Computed values

indium gallium oxide (amorphous, 2 In per 1 Ga), O atom (bonded to 3 In and 1 Ga; 2.84 Å from the defect) at an O vacancy holding one H (charge +1; as H on metal; the missing O was bonded to 2 In and 1 Ga; nearest metals In at 2.0 Å, In at 2.1 Å, Ga at 2.8 Å, In at 3.1 Å and Ga at 3.2 Å) by DFT (r2SCAN) (remark: such values missed their lab check; a learned potential made the glass; includes a lasting rearrangement of the glass) -> ¹⁷O quadrupolar coupling constant C_Q 2.32 MHz, asymmetry parameter of the nuclear quadrupole interaction 0.65
amorphous oxide with a metal composition of In:Ga:Zn = 5:1:3, O atom (bonded to 2 In, 1 Ga and 1 Zn; 3.62 Å from the defect) at interstitial H (charge -1; as a hydroxyl; nearest metals Ga at 2.4 Å, Ga at 2.5 Å, In at 2.6 Å, Zn at 3.0 Å and In at 3.1 Å) by DFT (r2SCAN) (remark: such values missed their lab check; a learned potential made the glass; it may ionize in a larger cell; metals trap two of the electrons, and in HSE06 such forms are almost never as stable as charge +1; includes a lasting rearrangement of the glass) -> ¹⁷O quadrupolar coupling constant C_Q 2.45 MHz, asymmetry parameter of the nuclear quadrupole interaction 0.88
gaseous WOCl2, name: dichlorooxotungsten by binary-encounter-Bethe (BEB) theory on Hartree-Fock orbitals with an ωB97M-V threshold (remark: not checked against measurements; Hartree-Fock's electronic state may differ from DFT's; a ground state's spin is unsure) -> total ionisation cross section σ_ion for 10 eV electrons 0.0630 Å², total ionisation cross section σ_ion for 12 eV electrons 0.218 Å², total ionisation cross section σ_ion for 15 eV electrons 1.04 Å², total ionisation cross section σ_ion for 20 eV electrons 3.69 Å², total ionisation cross section σ_ion for 30 eV electrons 7.32 Å², total ionisation cross section σ_ion for 50 eV electrons 10.4 Å²
amorphous oxide with a metal composition of In:Ga:Zn = 2:1:1, In atom (with a share of the trapped electrons; neighbours O at 2.12, 2.12, 2.13 and 2.58 Å; nearest metal In at 2.73 Å; 4.97 Å from the defect) at interstitial H (charge -1; as a hydroxyl; nearest metals In at 2.7 Å, In at 2.8 Å, In at 2.9 Å, Ga at 2.9 Å and Ga at 2.9 Å) by HSE06 ΔSCF on r2SCAN geometries (remark: not checked against measurements; a learned potential made the glass; metals trap two of the electrons, and in HSE06 such forms are almost never as stable as charge +1; includes a lasting rearrangement of the glass; without the cell's charged background, about 0.2 eV higher per unit of positive charge) -> core-electron binding energy shift ΔCEBE of In 3d from the In mean in the defect-free film -0.38 eV
transition state of the gas-phase reaction HfCpCl3 + SiH(OSiH3)3 → HfHCl3 + Si(OSiH3)3(cyclo[CHCHCHCHCH]), singlet path; second reactant: a molecular model of a hydride; surface modeled: silica by ωB97X-D3(BJ) (remark: another of the model's groups binds in the highest saddle, which may lie too low) -> absolute frequency of the imaginary mode 96 cm^-1, bond length d_Hf–O of the additional bond between the two reacting species 2.28 Å, Mayer bond order of the extra hafnium–oxygen bond connecting the two reactant fragments 0.32, bond length d_Hf–Si of the additional bond between the two reacting species 2.95 Å, Mayer bond order of the extra hafnium–silicon bond connecting the two reactant fragments 0.19, bond length d_C–Si of the additional bond between the two reacting species 2.73 Å
In4AsP3 (P-43m), Se on P's site, an ordered alloy by r2SCAN+rVV10 -> Q_Bader(Se), q = +1 -0.86 e
the gas-phase reaction RuBr4 → RuBr3 + Br by a collision-limit estimate on CCSD(T)//PBE0-D3(BJ) (remark: not checked against measurements; the program warned about an electronic state) -> upper-limit estimate of log10(k_∞ / s⁻¹) at T = 200 °C -5.3, upper-limit estimate of log10(k_∞ / s⁻¹) at T = 300 °C -1.2, upper-limit estimate of log10(k_∞ / s⁻¹) at T = 400 °C 1.7
[Cd(H2O2)(OH)2(H2O)2] in aqueous solution, distorted square pyramidal, singlet, ligand bound by 1 OH, protonated at O and coordinated O; ligand, in any protonation state: peroxide by ωB97M-V/SMD//B3LYP-D4 with no outer waters -> HOMO energy -10.008 eV, ε_LUMO (orbital may be diffuse) 0.468 eV, gas-to-solution transfer energy (continuum solvent model) -195.0 kJ mol⁻¹, dipole magnitude 15.49 D
gas-phase dissociation NsBu2 → CH3CHNCH(CH3)CH2CH3 + C2H5, parent molecule: di-sec-butylaminyl radical by CCSD(T)//ωB97X-D3(BJ) (remark: not checked against measurements) -> dissociation energy at 0 K 0.75 eV
β-Si3N4 (P63/m), Ti on Si's site next to interstitial H, charge -2, spin 1/2, about Cs symmetry, nucleus: Ti with 1 H at 1.78 Å and 4 N at 1.93 to 2.07 Å, part of the defect and with the most spin by hybrid DFT (HSE06) (remark: not checked against measurements) -> ⁴⁷Ti QCC -51.4 MHz, nuclear quadrupole coupling asymmetry η 0.82
InRhLa (P-62m), r²SCAN geometry by PBEsol + Boltzmann transport with a constant relaxation time (remark: the same calculation in r2SCAN missed its lab check on Hall coefficients for a constant mean free path; a component's sign depends on the scattering that is assumed) -> ordinary R_H at 295 K (H ∥ a, low-field limit, negative if electron-like) -2.74 ×10⁻¹⁰ m³/C, ordinary weak-field Hall coefficient at 295 K with the field along the c axis (negative for electron-like carriers) -3.35 ×10⁻¹⁰ m³/C, 295 K ordinary Hall coeff. (low field, avg. over directions, − for electrons, + for holes) -2.94 ×10⁻¹⁰ m³/C
Ru on Mo's site in free-standing monolayer 2H-MoS2 by dielectric-dependent range-separated hybrid r2SCAN (remark: such values missed their lab check) -> E(0/−1) - E_VBM 2.41 eV, E_CBM - E(0/−1) 0.35 eV, CTL (0/-1) w.r.t. vacuum -4.25 eV
loss of one N(CH3)2 ligand from Al(N(CH3)2)3I* to form Al(N(CH3)2)2I* + N(CH3)2* on the aluminum/scandium-terminated Al3Sc(111) facet by r2SCAN+rVV10//rev-vdW-DF2 (remark: this method puts whole depositions too far uphill) -> Δ_rE for separately adsorbed species -0.12 eV
aqueous cleavage of the Si-N bond of SiCl(OH)2-NHSiH3 (a cluster model of nitride with leftover Cl) by HF with H3O⁺, 3 additional explicit water molecules, 1 M preassociated etchant, associative pathway by ωB97M-V/C-PCM//B3LYP-D4 (remark: this method missed its lab check; the change with temperature is unreliable; ωB97M-V's Si-N barriers are far below those from measured etch rates) -> log10 of the pseudo-first-order Eyring rate constant per bond in s⁻¹ at 80 °C and 1 mol/L preassociated etchant 5.7
Co_6 cluster on the clean GaN(10-10) surface, most stable structure located, not reacted with the substrate by r2SCAN+rVV10 (remark: this method missed its lab check; the flat form isn't level) -> energy gain per atom on clustering of isolated adatoms (positive if clustering is favorable) 0.76 eV, ΔE for detaching one adatom to infinite separation on the surface 0.89 eV, E_b/n relative to isolated gas-phase atoms (positive = bound) 3.56 eV, fragmentation energy into adsorbed clusters of 4 and 2 atoms 1.18 eV, fragmentation energy into adsorbed clusters of 3 and 3 atoms 1.21 eV
thermal ALD of TiAl on Al-terminated γ-TiAl(110) from TiF4, then Al(CH3CH(CH2)CH3)3, doses: 10 Pa for 2 s then 100 Pa for 10 s, with 5 s purges by a mean-field microkinetic model on rev-vdW-DF2 (worse than guessing on published processes) (remark: this model missed its lab check; saturation is unsure, as dense layers rebuild the surface; no growth of TiAl, with solid TiC favoured; that may be false, as this functional puts deposition too far uphill; not yet steady) -> net growth per cycle (GPC) of Al at 100 °C 0.00 atoms/nm², net growth per cycle (GPC) of Ti at 100 °C 0.020 atoms/nm²